Computed values

LiTaO3 [P4/mbm] by r2SCAN+rVV10 (remark: doubtful: it includes the strain energy of another functional's geometry) => total energy with respect to the R3c structure 115.4 meV per atom
rhombohedral RuTiO3 [#148] by revTPSS (remark: doubtful: it includes the strain energy of another functional's geometry) => total energy with respect to the R3c structure 122.1 meV per atom
BiScO3 [P4mm] by DFT-PBEsol (remark: doubtful: it includes the strain energy of another functional's geometry) => total energy with respect to the R3c structure 89.24 meV per atom
ilmenite-type SnZnO3 by DFT-PBE => total energy with respect to the R3c structure 13.33 meV per atom